{"compound": "amorphous InGaZnO4 of low density (4.75 g/cm³)", "system": "In atom (neighbours O at 2.09, 2.16, 2.18, 2.35 and 2.39 Å; nearest metal In at 3.15 Å; 2.32 Å from the defect) at an O vacancy (charge +1; the missing O was bonded to 3 In and 1 Ga; nearest metals In at 2.3 Å, Ga at 2.3 Å, In at 2.4 Å, In at 2.5 Å and In at 3.6 Å)", "method": "LAK on r2SCAN geometries", "remark": "not checked against measurements; a learned potential made the glass; the isotropic part lacks core polarization; this form is never the stable one in HSE06", "isotropic hyperfine constant A_iso of ¹¹⁵In [MHz]": 977, "weakest principal hyperfine coupling to the indium-115 nucleus [MHz]": 927, "¹¹⁵In hyperfine coupling tensor principal component (intermediate in magnitude) [MHz]": 928, "principal hyperfine parameter Aii of ¹¹⁵In (largest in magnitude) [MHz]": 1077}